Calculated properties

Al on Hf's site in a stack of monoclinic HfO2(001) between TaC(001) electrodes, 2.2 Å from the electrode's outer plane at interface 1, at a site bonded to 1 C + 5 O, 7.5×10¹³ per cm²
functional: r2SCAN
remark: one site in one model; only its sign was checked against measurements
shift of the metal/oxide barrier for electrons (positive toward higher effective work function): 0.14 eV

quartz (silicon(IV) oxide) (P3₂21), Al interstitial defect (Alᵢ), most stable configuration on the diffusion path
functional: r2SCAN
remark: a rival form or path lies close; not checked against measurements
trace of the relaxation volume tensor for q = +3, EF at the VBM: -4.7 Å3
relaxation volume at charge +3, Fermi level at the bottom of the conduction band: 40.0 Å3

tungsten (110) surface, bare before adsorption, with 1.2 × 10¹⁴ Cl atoms/cm² adsorbed, lateral cell area of 0.85 nm²
functional: r2SCAN+rVV10
mean Bader charge before modification of surface W bonded to 1 Cl of the added atoms: -0.07 e
q_W from Bader analysis, averaged over surface W with 1 bonded added Cl, after modification: 0.11 e
avg. W-W back bond length, surface before modification, intact bonds, surface W with 1 added Cl: 2.718 Å
mean d(W–W) of intact back bonds, post-modification, surface W with 1 added Cl: 2.741 Å

unsupported 4-cation-layer HfO₂ (111) slab cleaved from the monoclinic P21/c phase, before adsorption
functional: one-shot HSE06 on r2SCAN+rVV10 orbitals and geometries
remark: not checked against measurements; the k-mesh can miss a band edge
ionisation energy I (mean of top and bottom faces): 7.92 eV
electron affinity averaged over both surfaces: 2.10 eV
calculated band-gap energy (counting any surface states): 5.82 eV

hydroxylated wz-ZnO(0001) with a bridging OH density of 5.6 nm⁻², after 1.8 nm⁻² of the OH were replaced by Cl, lateral cell area of 1.08 nm²
functional: r2SCAN+rVV10
remark: a rebuilt layer, which a real surface needn't reach; from a provisional projection; the polar slab has an unscreened field
avg. ICOHP (Zn–O back bonds, intact), before modification, surface Zn binding 1 added Cl: -1.82 eV
mean ICOHP of the intact Zn–O back bonds after modification, for surface Zn bonded to 1 added Cl: -1.94 eV

aqueous oxidation of the Ge-H bond of GeH(GeH3)2-H (a cluster model of germanium) by H2O2 with F⁻, 3 additional explicit water molecules, 1 M preassociated etchant, single-step oxidation
functional: PBE0-D3(BJ)/SMD//B3LYP-D4
remark: this method missed its lab check; the change with temperature is unreliable; B3LYP-D4 and ωB97M-V disagree, so the saddle may be misplaced; ωB97M-V's barriers for Ge and SiGe are far above those from measured etch rates
log10 of the reaction rate per bond in 1/s from the Eyring equation at 80 °C with the preassociated etchant complex at 1 M: -7.5

monoclinic HfO₂ (P21/c) with uncompensated O vacancies on 1.56% of O sites, sharing the in-plane lattice of the polar phase's (111) film at +2% biaxial strain, in the orientation where its own energy is lowest, Hf₃₂O₆₃ computational cell
functional: r2SCAN
remark: not checked against measurements
calculated band-gap energy (counting any defect levels): 2.09 eV

Ru substituting for Al at the coincidence interface of RuAl(110) with Ti(0001), one antisite atom per 1.26 nm², matched at 10:18 surface cells, rotated by 5.3°, Ti strained by -2.2% and -4.2%
functional: RPBE
remark: not checked against measurements; an idealized interface, with no sites tried inside the Ti; a lower structure may exist; a lower, rearranged form isn't counted
segregation energy at the most stable site, relative to a substitutional site in bulk RuAl (negative = favorable segregation): -0.74 eV

the reaction Rh(C2H4)2(Cp)* → Rh(C2H4)(Cp)* + C2H4* on Si-terminated MnP-type RhSi(011) (axes b < a < c)
functional: optB88-vdW//rev-vdW-DF2
remark: this method puts whole depositions too far uphill
reaction energy with each species adsorbed separately: -1.64 eV

3-atom copper nucleus on the clean RuAl(110) surface, most stable structure that is 3D or stands on the surface
functional: PBEsol
minimum Cu-Cu interatomic distance in the cluster: 2.31 Å
distance to the nearest surface Ru atom: 2.41 Å
cluster net charge from Bader analysis: -0.16 e
net Hirshfeld spin moment of the cluster: 0.0 Bohr magnetons
E_adh, frozen free-cluster reference (positive = bound): 5.73 eV

bare Mo(110), reaction MoOCl4 → MoOCl3* + Cl* at a full inhibitor layer of ethanol (bound by EtOH → C2H5O* + ½ H2; 5.9 per nm²), less one molecule per cell,, 1.54 nm² cell
functional: optB88-vdW//r2SCAN+rVV10
remark: not checked against measurements; other bonds change too; the inhibitors move aside, over an unknown barrier; the reference layer relaxed to a lower form
final-state energy with products adsorbed, relative to reactants at infinite separation: -4.27 eV

gaseous RhF, name: rhodium monofluoride
functional: binary-encounter-Bethe (BEB) theory on Hartree-Fock orbitals with an ωB97M-V threshold
remark: not checked against measurements; Hartree-Fock's electronic state may differ from DFT's
total electron ionization cross section at 10 eV: 0.0310 Å²
total electron ionization cross section at 12 eV: 0.252 Å²
total electron ionization cross section at 15 eV: 0.963 Å²
total electron ionization cross section at 20 eV: 2.40 Å²
total electron ionization cross section at 30 eV: 4.33 Å²
total electron ionization cross section at 50 eV: 6.01 Å²

gaseous CH2FCH2F, name: 1,2-difluoroethane
functional: ωB97M-V//ωB97X-D3(BJ)
first vertical ionization energy: 12.35 eV
adiabatic ionization potential: 11.25 eV

Ga₂O₃ in the amorphous phase, Ga atom (bonded to 4 O; 2.80 Å from the defect) at interstitial H (charge +1; as a hydroxyl; nearest metals Ga at 2.3 Å, Ga at 2.6 Å, Ga at 2.7 Å, Ga at 2.8 Å and Ga at 2.9 Å)
functional: r2SCAN
remark: not checked against measurements; a learned potential made the glass; includes a lasting rearrangement of the glass; without the cell's charged background, about 0.2 eV higher per unit of positive charge; with the core hole its sign may differ
initial-state Ga 1s core-level binding energy shift relative to the Ga average in the defect-free film: 0.42 eV
initial-state ΔBE(Ga 1s) vs. the same atom without the defect: 0.18 eV

Al_ads on Al-terminated D0_22-Al₃Hf(112), most stable rearrangement of the surface atoms found with 1×1 periodicity
functional: PBEsol + transition-state theory with r2SCAN vibrations
remark: the same calculation in r2SCAN missed its lab check on pure metals' adatoms
log10[Dd (cm²/s)] across [111̄] at T = 300 °C: -7.9
log10 [δ_sD_s (cm³/s)] across [111̄], 100 °C, stoichiometric compound: -26.3
log10 [δ_sD_s (cm³/s)] across [111̄], 300 °C, stoichiometric compound: -20.2
log10 [δ_sD_s (cm³/s)] across [111̄], 400 °C, stoichiometric compound: -18.5

a regular C-C bond with added 2 H near the interface of SiO2 on the polar faces of 4H-SiC (model 4), 1.1 Å into the 4H-SiC from interface 1, the Si face, (0001), of 4H-SiC against SiO2
functional: HISS
remark: one site in one model; shallow levels aren't counted; the defect moves or rebonds away from this site
stable charge state q at EF = EV (4H-SiC): 2 e
stable charge q for a Fermi energy at the 4H-SiC conduction-band edge: 0.00 e